ordered Mg0.5Zn0.5Se (P-4m2), +2.25% equibiaxial strain in (001) by PBEsol -> E_strained − E_unstrained 3.876 meV per atom, mean in-plane stress σ∥ (positive = tensile) 1.214 GPa
ordered Mg0.5Zn0.5Te (P-4m2), +1.5% equibiaxial strain in (100) by LDA -> E_strained − E_unstrained 3.222 meV per atom, mean in-plane stress σ∥ (positive = tensile) 1.246 GPa
ordered Zn0.5Hg0.5Se (Cm), +2% strain along the [001] axis, no transverse cell relaxation by Stillinger-Weber (force field) -> E_strained − E_unstrained 2.704 meV per atom, uniaxial stress (tension positive) 1.729 GPa
rock-salt NaBr (Fm-3m), under +1.12% shear between [110] and [001] by LDA -> E_strained − E_unstrained 0.104 meV per atom, shear stress component 0.121 GPa
thortveitite-type Sc2Si2O7, -3% equibiaxial strain in (100) by mBEEF -> E_strained − E_unstrained 18.62 meV per atom, mean in-plane stress σ∥ (positive = tensile) -8.098 GPa
rock-salt InSe (Fm-3m), +2.25% biaxial strain in the (001) plane, other dimensions held by PET-OMAD-S (machine-learned potential) -> E_strained − E_unstrained 8.778 meV per atom, mean in-plane stress σ∥ (positive = tensile) 2.364 GPa
r-BN (R3m), ε_[11-20] = -2%, uniaxial by r2SCAN+rVV10 -> E_strained − E_unstrained 10.25 meV per atom, uniaxial stress (tension positive) -18.66 GPa
Y2Se3 (C2/m), ε_biax = +3% in the (001) plane, all other strains zero by PBEsol -> E_strained − E_unstrained 15.99 meV per atom, mean in-plane stress σ∥ (positive = tensile) 2.876 GPa
BaP3 (C2/m), +1% biaxial strain in the (100) plane by PET-OMat-S (machine-learned potential) -> E_strained − E_unstrained 1.093 meV per atom, mean in-plane stress σ∥ (positive = tensile) 0.697 GPa
Mo3S3Se2Te (P3m1), ε_[1-100] = -0.8%, uniaxial by BEEF-vdW -> E_strained − E_unstrained 0.737 meV per atom, uniaxial stress (tension positive) -1.267 GPa
Ga2In2S3Se (Cm), +2% equibiaxial strain in (100) by r2SCAN+D3(BJ) -> E_strained − E_unstrained 6.472 meV per atom, mean in-plane stress σ∥ (positive = tensile) 2.031 GPa
rutile GeO2, -0.75% equibiaxial strain in (110) by OFR2 -> E_strained − E_unstrained 2.399 meV per atom, mean in-plane stress σ∥ (positive = tensile) -5.011 GPa
Pd5Ti3 (P4/mmm), -1.6% equibiaxial strain in (110) by HSE06 -> E_strained − E_unstrained 8.522 meV per atom, mean in-plane stress σ∥ (positive = tensile) -5.920 GPa
Ga2InP3 (I-4m2), ε_biax = +2.4% in the (001) plane, all other strains zero by PBEsol -> E_strained − E_unstrained 12.44 meV per atom, mean in-plane stress σ∥ (positive = tensile) 3.747 GPa
TiSrF6 (R-3m), -2.25% equibiaxial strain in (0001) by SOGGA -> E_strained − E_unstrained 7.382 meV per atom, mean in-plane stress σ∥ (positive = tensile) -3.774 GPa
ordered Ga0.75Al0.25N (P-43m), ε_biax = +2.4% in the (001) plane, all other strains zero by MS-B86bl -> E_strained − E_unstrained 14.00 meV per atom, mean in-plane stress σ∥ (positive = tensile) 9.105 GPa
L12 CuAu3, +1% equibiaxial strain in (110) by PBEsol -> E_strained − E_unstrained 1.251 meV per atom, mean in-plane stress σ∥ (positive = tensile) 1.746 GPa
NiIr2La2 (Immm), +1.5% equibiaxial strain in (001) by PET-OMat-S (machine-learned potential) -> E_strained − E_unstrained 5.740 meV per atom, mean in-plane stress σ∥ (positive = tensile) 2.786 GPa
AcCsTeSe (R3m), ε_[11-20] = +1%, uniaxial by r2SCAN -> E_strained − E_unstrained 0.509 meV per atom, uniaxial stress (tension positive) 0.381 GPa
2H-SnS2 (P-3m1), under +0.75% shear between [0001] and [11-20] by PET-OMAD-S+D3(BJ) (machine-learned potential) (remark: doubtful: it relaxed to a cell whose proportions differ from the given one's by over 8%) -> E_strained − E_unstrained 0.062 meV per atom, shear stress component 0.120 GPa
γ-Ge3N4, +2% strain along the [001] axis, no transverse cell relaxation by r2SCAN (remark: doubtful: two programs disagree under PBEsol) -> E_strained − E_unstrained 4.800 meV per atom
HgLiFrS2 (I-4m2), under +0.75% shear between [110] and [001] by PET-MAD-S 1.6+D3(BJ) (machine-learned potential) -> E_strained − E_unstrained 0.054 meV per atom, shear stress component 0.110 GPa
3R-MoS2, ε_[11-20] = +3%, uniaxial by r2SCAN+D3(BJ) -> E_strained − E_unstrained 9.664 meV per atom, uniaxial stress (tension positive) 5.753 GPa
BSe (R-3m), -0.8% biaxial strain in the (0001) plane by rev-vdW-DF2 -> E_strained − E_unstrained 1.810 meV per atom, mean in-plane stress σ∥ (positive = tensile) -2.212 GPa
Li3Cl2At (Imm2), +1.2% equibiaxial strain in (001) by PBEsol -> E_strained − E_unstrained 0.194 meV per atom, mean in-plane stress σ∥ (positive = tensile) 0.104 GPa
ordered Sn0.125Si0.875 (P-4m2), -0.5% equibiaxial strain in (001) by rVV10 -> E_strained − E_unstrained 0.537 meV per atom, mean in-plane stress σ∥ (positive = tensile) -0.730 GPa
K3Cs5S2Se2 (Cm), ε_[100] = -2.4%, uniaxial by r2SCAN -> E_strained − E_unstrained 0.976 meV per atom, uniaxial stress (tension positive) -0.298 GPa
α-cristobalite SiO2 (P41212), +1% biaxial strain in the (001) plane by MACE-MPA-0 (machine-learned potential) -> E_strained − E_unstrained 0.602 meV per atom, mean in-plane stress σ∥ (positive = tensile) 0.619 GPa
Rb2HfBr4I2 (C2/m), -2.4% uniaxial strain along [010] by PBEsol -> E_strained − E_unstrained 1.197 meV per atom, uniaxial stress (tension positive) -0.463 GPa
ordered SnSe0.75Te0.25 (R-3m), +1.5% equibiaxial strain in (0001) by PBEsol -> E_strained − E_unstrained 2.861 meV per atom, mean in-plane stress σ∥ (positive = tensile) 1.107 GPa
NbInO4 (Pnc2), +1.2% equibiaxial strain in (001) by PET-OMat-S (machine-learned potential) -> E_strained − E_unstrained 2.882 meV per atom, mean in-plane stress σ∥ (positive = tensile) 3.016 GPa
MgSe (R3m), ε_[1-100] = +1.6%, uniaxial by r2SCAN -> E_strained − E_unstrained 1.026 meV per atom, uniaxial stress (tension positive) 0.807 GPa